## low-density a-InGaZnO4 (ρ = 4.75 g/cm³), In atom (bonded to 6 O at 2.10 to 2.25 Å), defect-free, quenched sample 6
HSE06 on r2SCAN geometries results
remark: such values missed their lab check, which had only other elements; a learned potential made the glass
¹¹⁵In quadrupole coupling C_Q (eQV_zz/h): -166 MHz

## O-atom transfer RhCl(CO)(g) + N2O(g) → RhOCl(CO)(g) + N2(g)
CCSD(T)//ωB97X-D3(BJ) results
remark: the same calculation in ωB97M-V missed its lab check on activation energies; its basis overbinds saddles with such heavy atoms, so the barrier is probably too low
298 K activation enthalpy for the triplet channel measured from the separated-reactant asymptote: 85.4 kJ/mol

## SiCl4(ads) → SiCl3(ads) + Cl(ads) on TiSi2(111) (C54 phase, Si termination, Si precoverage 8.8 nm⁻²), 1.36 nm² cell
harmonic transition-state theory on r2SCAN+rVV10//rev-vdW-DF2 results
remark: the same calculation in rev-vdW-DF2 missed its lab check on clean surfaces' barriers; DFT didn't follow the whole path
log10 of the forward rate coefficient in s⁻¹ at 200 °C: 4.2
log10 of the forward rate coefficient in s⁻¹ at 300 °C: 5.6
log10 of the forward rate coefficient in s⁻¹ at 400 °C: 6.6
log10 of the reverse rate constant in s⁻¹ at 300 °C, per site at unit coverages: -0.5
common logarithm of the reaction probability per molecule striking the surface from the gas at 300 °C: -7.2

## amorphous Ga2O3, O atom (bonded to 3 Ga; 3.08 Å from the defect) at an O vacancy (charge 0; the missing O was bonded to 3 Ga; nearest metals Ga at 1.3 Å, Ga at 1.7 Å, Ga at 2.4 Å, Ga at 3.3 Å and Ga at 3.7 Å)
r2SCAN meta-GGA results
remark: such values missed their lab check; a learned potential made the glass
C_Q(¹⁷O): 6.36 MHz
EFG asymmetry parameter η: 0.38

## monoclinic hafnium oxide, tin atom occupying a hafnium lattice site, neutral, averaged over directions
HSE06 (partly with r2SCAN force constants) + T-matrix and Boltzmann transport results
remark: the same calculation in r2SCAN missed its lab check; the host's anharmonic force constants fit less well than usual
defect density required to reduce the lattice thermal conductivity by 10% at 300 K: 1.7e+20 cm⁻³

## gaseous Mg(OH)2, name: dihydroxomagnesium
ωB97X-D3(BJ) results
center–ligand internuclear distance R(Mg–O): 1.765 Å
O–Mg–O valence angle: 179 deg

## CHC(O)O on Ir(211)
optB88-vdW//rev-vdW-DF2 results
remark: the same calculation in rev-vdW-DF2 missed its lab check
formation energy relative to CH4(g), H2O(g) and H2(g): 2.33 eV

## Sc4NCl6 in Pbam, no. 55, r2SCAN structure, axes c < a < b
HSE06 + Boltzmann transport with a constant mean free path results
remark: not checked against measurements
[ρ(B) − ρ(0)]/ρ(0) (orbital, B ⊥ J, mean of three axes, Bλ = 100 T nm): 1.2 %
[ρ(B) − ρ(0)]/ρ(0) (orbital, B ⊥ J, mean of three axes, Bλ = 1000 T nm): 44 %
orbital Δρ/ρ (B ∥ I, three-axis average, Bℓ = 100 T nm): 1.7 %
orbital Δρ/ρ (B ∥ I, three-axis average, Bℓ = 1000 T nm): 63 %

## gas-phase ion-pair formation e⁻ + SnMe(vinyl) → Sn(vinyl)⁺ + CH3⁻ + e⁻
r2SCAN-D4//ωB97X-D3(BJ) results
remark: not checked against measurements
thermochemical threshold Eth(0 K): 9.12 eV

## cleavage of the Hf–O bond by H2O2 (O–O bond retained) in water for the Hf(OH)3-OHf(OH)3 cluster model of HfO2, 3 further explicit waters, etchant at 1 mol/L, a path on which the metal first binds the new group
r2SCAN-D4/SMD//B3LYP-D4 results
remark: this method missed its lab check; the metal has fewer neighbors than in many solids, so may react far more easily than its film; the metal may hold too few waters; ωB97M-V's barriers on metals are below measured ones; forms with a further bridge, which can be much lower, were left out
ΔG‡ at 25 °C (maximum rise in G from the reactants or any prior minimum): 48.6 kJ/mol
lg(k/s⁻¹) per bond from Eyring theory at 25 °C and c(etchant) = 1 mol/L: 4.3

## Cl impurity at the Sigma 11 (113) symmetric tilt boundary about [1-10] in fcc Rh, one solute atom per 0.84 nm²
RPBE results
remark: only its sign in r2SCAN was checked against measurements
Rice-Wang change in work of separation per solute atom, solute at its most stable site on either fracture surface (negative if embrittling): -4.37 eV

## clean copper (111) surface, reaction AlMe2(OiPr) → AlMe(OiPr)* + Me* (AlMe2(OiPr) = isopropoxodimethylaluminium) at a full inhibitor layer of acetic acid (bound by AcOH → C2H3O2* + ½ H2; 6.7 per nm²), 1.48 nm² cell
optB88-vdW//r2SCAN+rVV10 results
remark: not checked against measurements; the inhibitors move aside, over an unknown barrier
reaction energy to the adsorbed products, relative to the separated reactants: -1.31 eV

## alpha-quartz germanium dioxide in P3121, no. 152, nitrogen atom occupying an oxygen lattice site, in its lowest form at each charge
r2SCAN meta-GGA results
remark: not checked against measurements
relaxation volume ΔV_rel of the -1 charge state, Fermi energy at the valence band edge: 1.7 Å3
relaxation volume of the defect with charge -1, electron chemical potential at the CBM: -4.9 Å3
change in formation energy per unit tensile biaxial strain in the (001) plane for charge state -1 with the Fermi level at the valence band maximum: -16 meV/%
lowest slope of formation energy vs. tensile strain among defect orientations, uniaxial stress along [100], charge -1, Fermi level at the valence band maximum: -10 meV/%
strain coefficient of the formation energy (tension positive) for uniaxial loading along [100] with free lateral relaxation, most positive over orientations, charge -1, Fermi level at EV: 3 meV/%

## gas-phase dissociative ionization e⁻ + SiCl3(dmae) → SiCl2(dmae) + Cl⁺ + 2 e⁻, dmae: 2-dimethylaminoethoxo
r2SCAN-D4//ωB97X-D3(BJ) results
remark: not checked against measurements
thermochemical threshold Eth(0 K): 17.39 eV

## F_Ir in IrAl(110) (Al/Ir-terminated, site depth 2.3 Å), F relaxes off the site
RPBE on rescaled rev-vdW-DF2 geometries results
remark: the same calculation in rev-vdW-DF2 missed its lab check on pure metals
ΔE for host + HF(g) → host with F replacing one Ir + ½ H2(g) + Ir(s): 2.57 eV
segregation energy ΔE_seg referenced to a like site 4.4 Å beneath the surface (negative values favour this site): -0.52 eV

## F loss from ReO2F⁺ to give ReO2⁺ in the gas phase
ωB97M-V//ωB97X-D3(BJ) results
remark: not checked against measurements; a ground state's spin is unsure
ΔE of dissociation at 0 K: 5.11 eV

## surface reaction AlHBr2_ads → AlBr2_ads + H_ads on single-crystal Mo(110)
harmonic transition-state theory on r2SCAN+rVV10//rev-vdW-DF2 results
remark: the same calculation in rev-vdW-DF2 missed its lab check on barriers
log10 of the forward rate coefficient in s⁻¹ at 200 °C: 12.5
log10 of the forward rate coefficient in s⁻¹ at 300 °C: 12.7
log10 of the forward rate coefficient in s⁻¹ at 400 °C: 12.8
log10 of the reverse rate constant in s⁻¹ at 300 °C, per site at unit coverages: 11.8
common logarithm of the reaction probability per molecule striking the surface from the gas at 300 °C: 0.0

## lithium fluoride(100) surface in Fm-3m, no. 225, 16.0 Å slab, relaxed in the 1×1 cell, cut between atomic planes 1.99 Å apart, with Li and F outermost on both sides, for the F atom 2.02 Å below the outermost atom
r2SCAN meta-GGA results
out-of-plane displacement Δz from the bulk site (positive outward): 0.00 Å
in-plane displacement from the bulk position: 0.00 Å
net Bader charge: -0.91 e
d_min(F-Li): 1.957 Å

## reaction Ti(HN(CH3)2)(N(CH3)2)(NH2)* → Ti(N(CH3)2)(NH2)* + HN(CH3)2* on N/Ti-terminated TiN(100)
rev-vdW-DF2 results
length of the breaking Ti-N bond in the transition state: 3.54 Å
ν‡ (magnitude of the imaginary frequency, fixed slab): 51 cm⁻¹
q_ads(TS), net Bader charge: -0.05 e
zero-point vibrational energy correction to the forward reaction barrier: -0.06 eV

## perovskite NaTaO3, (001) film at +1% biaxial strain, space group P21/m, pseudocubic axes a ≤ b, single domain at 0 K and fixed strain
DFT-LDA results
remark: the same calculation in r2SCAN+rVV10 missed its lab check; the soft mode is very sensitive to the pseudopotentials
minimum eigenvalue of the total (electronic + ionic) dielectric tensor: 84.2
middle principal value of the diagonalised static permittivity tensor: 215
largest principal static dielectric constant: 280

## β-silicon nitride in P63/m, no. 176, zinc atom occupying a silicon lattice site, net spin 2 μB at charge 0 and 1 μB at charge -1
r2SCAN meta-GGA results
remark: from an extrapolated curve; such barriers missed their lab check, and real ones can be far lower
classical hole-capture energy barrier from the crossing of the configuration-coordinate curves, initial charge -1: 0.00 eV
Marcus barrier for hole capture in charge state -1: 0.00 eV

## bixbyite indium oxide, nitrogen-nitrogen pair (N_O–N_O), in its lowest form at each charge
HSE06 hybrid DFT results
remark: the supercell may bias an open shell's anisotropy; not checked against measurements
Fermi level above EV at which the stable charge state changes between +2 and +1, for a hydrostatic volume change of -1.5%: 2.451 eV
Ev-referenced +2/+1 charge-state transition energy at -2% biaxial strain in the (001) plane, most favourable orientation: 2.417 eV
ε(+2/+1) − E_VBM for the lowest-energy orientation under [110] uniaxial stress at -1% strain: 2.479 eV
ε(+2/+1) − E_VBM for the lowest-energy orientation under [110] uniaxial stress at +1% strain: 2.517 eV

## Ge(110):H (1 H per top Ge), etch step (*Ge)(*GeH)2GeH + HF(g) + H2O(g) → (*Ge)(*GeH)GeHF + *GeH2 + H2O(g) (HF breaking the Ge-Ge chain bond, with H2O as the proton's relay), 1.36 nm² cell
RPBE//r2SCAN+rVV10 results
remark: r2SCAN+rVV10 missed its lab check on barriers; a lower path may exist
Ea (from the adsorbed state): 2.35 eV
E(TS) − E(separated reactants): 2.08 eV
reverse barrier from the adsorbed products: 1.13 eV

## amorphous In-Ga-Zn-O (In:Ga:Zn = 3:1:1), In atom (bonded to 5 O; 2.54 Å from the defect) at an O vacancy (charge +2; the missing O was bonded to 3 In and 1 Ga; nearest metals Ga at 2.1 Å, In at 2.5 Å, In at 2.5 Å, In at 2.7 Å and In at 3.3 Å)
HSE06 on r2SCAN geometries results
remark: such values missed their lab check, which had only other elements; a learned potential made the glass
¹¹⁵In quadrupole coupling C_Q (eQV_zz/h): -377 MHz

## yttrium and niobium co-doped tetragonal-phase HfO2 (P42/nmc), at 3.12% and 3.12% of cation sites, respectively, stress-free, one quasi-random Hf30YNbO64 cell
HSE06 hybrid DFT results
remark: not checked against measurements
ε∞ (mean): 4.47

## RhSi in Pnma, B migration by the interstitial mechanism, in the fastest direction, along [100], under 1 bar each of B2H6 and H2, as if the solution stayed dilute and no compound formed
r2SCAN+rVV10 + harmonic transition-state theory on rescaled r2SCAN geometries and vibrations results
remark: not checked against measurements
log10 permeability in atoms/(m·s) at 100 °C: -1.7
log10 permeability in atoms/(m·s) at 400 °C: 11.4

## amorphous In-Ga-Zn-O (In:Ga:Zn = 2:1:1), In atom (neighbours O at 2.02, 2.13, 2.16, 2.18 and 2.20 Å; H at 2.09 Å; nearest metal Zn at 2.88 Å; 2.09 Å from the defect) at an O vacancy holding two H (charge +1; as two H on metals; the missing O was bonded to 1 In, 1 Ga and 1 Zn; nearest metals Zn at 1.7 Å, Ga at 2.0 Å, In at 2.3 Å, Ga at 2.8 Å and Zn at 3.6 Å)
LAK on r2SCAN geometries results
remark: a learned potential made the glass; the structure isn't a minimum in HSE06; this form is never the stable one in HSE06
local s spin magnetization inside the PAW sphere: -0.002 electrons
l = 1 projected spin population in the atom's PAW augmentation sphere: 0.001 electrons
d spin density integrated over the atom's PAW sphere: 0.007 electrons

## Si(110) covered with hydrogen except at the reacting site, band of the antisymmetric deformation of SiH3 bonded to Si (2 modes per cell) at the reacting site before the step Si2H5* → SiH* + SiH4(g) (at two bonded surface atoms (Si-Si2H5 and Si-H)), 1.3 nm² cell
r2SCAN+rVV10 results
remark: not checked against measurements; this method's intensities are noisy on Si and Ge, and weak ones by twofold or more
per-cell infrared absorption intensity for light polarized normal to the surface: 36 km/mol

## gaseous SiF3(acac), name: (acetylacetonato)trifluorosilane
ωB97X-D3(BJ) results
length of the shortest bond between central Si and ligand F: 1.598 Å
longest Si–F distance from the central atom to a ligand: 1.617 Å
length of the shortest bond between central Si and ligand O: 1.709 Å
longest Si–O distance from the central atom to a ligand: 1.894 Å
F-Si-F bond angle (min.): 96 deg
maximum F-Si-F angle: 122 deg

## NiAl(110) bearing 4.3 F per nm² on the terrace, etch step *NiF + *F → NiF2(g) (the Ni is an adatom, and takes F from the terrace), 0.92 nm² cell
r2SCAN+rVV10 results
remark: not checked against measurements; a higher saddle may lie on the way
activation energy barrier: 0.11 eV
reverse barrier from the adsorbed products: 0.21 eV

## O vacancy near the interface of SiO2 on the polar faces of 4H-SiC, 3.1 Å into the amorphous SiO2 from interface 1, the Si face, (0001), of 4H-SiC against SiO2, total charge 0, reaction: Si-Si + H2O → Si-OH + H-Si
HSE06 hybrid DFT results
remark: one path at one site in one model; not checked against measurements
reaction energy: -0.80 eV

## surface reaction CCHCHCHC(C)CHC_ads → CCHC(C)CHCCHC_ads + H_ads on single-crystal Ru(10-11)
harmonic transition-state theory on rev-vdW-DF2 results
remark: this method missed its lab check on barriers
log10 of the forward rate coefficient in s⁻¹ at 200 °C: 5.9
log10 of the forward rate coefficient in s⁻¹ at 300 °C: 7.2
log10 of the forward rate coefficient in s⁻¹ at 400 °C: 8.1
log10 of the reverse rate constant in s⁻¹ at 300 °C, per site at unit coverages: 2.5